{"compound": "MoReS4", "space_group": "Pm", "system": "sheet, 2 layers", "method": "rVV10", "remark": "doubtful: the gap is so narrow that the bands may be inverted", "conduction-band effective mass [m_e]": 1.19}
{"compound": "Sn2Se3", "space_group": "Pnma", "method": "r2SCAN meta-GGA", "remark": "doubtful", "conduction-band effective mass [m_e]": 0.64}
{"compound": "monoclinic Ca4Sn2S3O5", "space_group": "No. 6", "method": "DFT-LDA", "conduction-band effective mass [m_e]": 0.30}
{"compound": "monoclinic AlGaGe2Se2", "space_group": "No. 10", "method": "PBEsol+D3(BJ)", "conduction-band effective mass [m_e]": 0.10}
{"compound": "Al3As2Sb", "space_group": "P63mc", "method": "WC", "conduction-band effective mass [m_e]": 0.11}
{"compound": "Li2UBr6", "space_group": "P-31c", "system": "sheet, 1 layer", "method": "HSE06+D3(BJ)", "remark": "not the ground state", "conduction-band effective mass [m_e]": 5.08}
{"compound": "trigonal Sn3SiO8", "space_group": "No. 143", "method": "r2SCAN-L", "conduction-band effective mass [m_e]": 0.50}
{"compound": "monoclinic GeSeS", "space_group": "No. 7", "method": "rev-vdW-DF2", "conduction-band effective mass [m_e]": 0.53}
{"compound": "LuSc3H4O4Se4", "space_group": "Cm", "method": "BEEF-vdW", "conduction-band effective mass [m_e]": 1.26}
{"compound": "monoclinic Cd3Hg2Se2Te3", "space_group": "No. 8", "method": "r2SCAN meta-GGA", "conduction-band effective mass [m_e]": 0.03}
{"compound": "hexagonal PbAt2", "space_group": "No. 186", "system": "free-standing 2D crystal, 1 layer", "method": "mBEEF", "conduction-band effective mass [m_e]": 0.22}
{"compound": "monoclinic Te4BiAs3Cl4", "space_group": "No. 8", "method": "r2SCAN+D3(BJ)", "conduction-band effective mass [m_e]": 0.24}
{"compound": "tetragonal Tl4CdHgSi2Te8", "space_group": "No. 111", "method": "r2SCAN meta-GGA", "conduction-band effective mass [m_e]": 0.19}
{"compound": "orthorhombic GaAl3P2As2", "space_group": "No. 38", "method": "AM05", "conduction-band effective mass [m_e]": 0.32}
{"compound": "triclinic HgTeCl", "space_group": "No. 2", "method": "r2SCAN+D3(BJ)", "conduction-band effective mass [m_e]": 0.20}
{"compound": "triclinic Mg2MnI3Br3", "space_group": "No. 1", "method": "r2SCAN+rVV10", "remark": "doubtful", "conduction-band effective mass [m_e]": 1.64}
{"compound": "tetragonal H4NI", "space_group": "No. 129", "method": "BEEF-vdW", "conduction-band effective mass [m_e]": 0.33}
{"compound": "monoclinic YAgPb2S4", "space_group": "No. 10", "method": "r2SCAN meta-GGA", "remark": "doubtful", "conduction-band effective mass [m_e]": 0.38}
{"compound": "Mg6S5Se", "space_group": "C222", "method": "r2SCAN meta-GGA", "conduction-band effective mass [m_e]": 0.28}
{"compound": "triclinic Li3Hg2In3Se3S5", "space_group": "No. 1", "method": "r2SCAN meta-GGA", "conduction-band effective mass [m_e]": 0.20}
{"compound": "orthorhombic In2SnTeO8", "space_group": "No. 65", "method": "HSE06 hybrid DFT", "conduction-band effective mass [m_e]": 0.24}
{"compound": "monoclinic HfSSe", "space_group": "No. 12", "system": "free-standing 2D crystal, 5 layers", "method": "rVV10", "conduction-band effective mass [m_e]": 0.36}
{"compound": "monoclinic AgAlS2O8", "space_group": "No. 12", "method": "DFT (PBEsol)", "conduction-band effective mass [m_e]": 0.59}
{"compound": "RaAgSF", "space_group": "P4/nmm", "method": "r2SCAN meta-GGA", "conduction-band effective mass [m_e]": 0.31}
{"compound": "tetragonal BaSr3S4", "space_group": "No. 123", "method": "r2SCAN meta-GGA", "remark": "doubtful", "conduction-band effective mass [m_e]": 0.44}
{"compound": "triclinic LiAg3Cd2Ge2Se6Te2", "space_group": "No. 1", "method": "r2SCAN meta-GGA", "conduction-band effective mass [m_e]": 0.09}
{"compound": "AuGaTe2", "space_group": "Ibam", "system": "sheet, 1 layer", "method": "HSE06+D3(BJ)", "conduction-band effective mass [m_e]": 0.23}
{"compound": "monoclinic Na2Li2HfO4", "space_group": "No. 12", "method": "r2SCAN meta-GGA", "conduction-band effective mass [m_e]": 0.61}
{"compound": "cubic K2YO6I", "space_group": "No. 225", "method": "DFT (PBEsol)", "conduction-band effective mass [m_e]": 0.54}
{"compound": "triclinic ScSe2", "space_group": "No. 2", "system": "free-standing 2D crystal, 1 layer", "method": "r2SCAN meta-GGA", "conduction-band effective mass [m_e]": 0.91}
{"compound": "tetragonal KRbCa2As2", "space_group": "No. 99", "method": "DFT (PBEsol)", "conduction-band effective mass [m_e]": 0.23}
{"compound": "monoclinic HfZr2TiS4O4", "space_group": "No. 5", "method": "SCAN", "remark": "doubtful", "conduction-band effective mass [m_e]": 0.63}